Calculated properties

* SrMgPd2Hg (I-4m2): TM DOS within ~0.2 eV of EF 0.380 states/eV per atom
* Ti7AlN2 (Fm-3m): LDA DOS within ~0.2 eV of EF 0.969 states/eV per atom, isotropic shear modulus μ (Hill approximation) 88.73 GPa, VRH-averaged elastic modulus E 229.5 GPa, elastic constant C11 306.2 GPa, elastic constant C12 124.8 GPa, elastic constant C44 87.45 GPa
* V4InC2As (P-6m2): HSE06 DOS within ~0.2 eV of EF 0.445 states/eV per atom, isotropic shear modulus μ (Hill approximation) 122.0 GPa, VRH-averaged elastic modulus E 302.2 GPa, elastic constant C11 329.7 GPa, elastic constant C12 91.04 GPa, elastic constant C13 142.0 GPa
* Hf4MnRh3 (P4/mmm), +2.4% axial strain along [110] at fixed cross-section: r²SCAN-L DOS within ~0.2 eV of EF 0.590 states/eV per atom
* CoNi2 (Cmcm): PBEsol DOS within ~0.2 eV of EF 1.172 states/eV per atom, spin polarization near the Fermi level -74.25 %, isotropic shear modulus μ (Hill approximation) 118.2 GPa, VRH-averaged elastic modulus E 303.4 GPa, largest atomic spin magnetic moment 1.723 Bohr magnetons, VRH Poisson's ratio 0.283
* ruthenia (P4_2/mnm), +2.25% shear deformation between [100] and [001]: r2SCAN DOS within ~0.2 eV of EF 0.509 states/eV per atom, elastic strain energy 2.003 meV per atom, shear stress 2.737 GPa
* WSTe (P2/m), on the lattice of TiSTe: r²SCAN+rVV10 DOS within ~0.2 eV of EF 0.441 states/eV per atom, isotropic shear modulus μ (Hill approximation) 24.96 GPa, VRH-averaged elastic modulus E 58.07 GPa, VRH Poisson's ratio 0.163
* NiMo2Si2 (C2/m), +2% axial strain along [001] at fixed cross-section: OFR2 DOS within ~0.2 eV of EF 0.490 states/eV per atom
* LaTiNi2Ge2 (P-3m1), (0001)-plane biaxial strain: +3%: TM DOS within ~0.2 eV of EF 0.719 states/eV per atom
* U2BiN2 (I4/mmm), under biaxial strain of +2.4% in the (001) plane, other dimensions fixed: HSE06 DOS within ~0.2 eV of EF 0.511 states/eV per atom, spin polarization near the Fermi level 58.62 %, largest atomic spin magnetic moment 1.464 Bohr magnetons
* Ru2NiGe2 (I4mm): revTPSS (remark: doubtful: the average over energy may be far from the value at the Fermi level itself, and can even change the other way) DOS within ~0.2 eV of EF 0.892 states/eV per atom
* Ti3Co4Ag (R-3m), on the lattice of Ti3Co4Cu: r2SCAN DOS within ~0.2 eV of EF 0.705 states/eV per atom, isotropic shear modulus μ (Hill approximation) 62.27 GPa, VRH-averaged elastic modulus E 172.1 GPa, elastic constant C11 362.5 GPa, elastic constant C12 201.6 GPa, elastic constant C13 174.3 GPa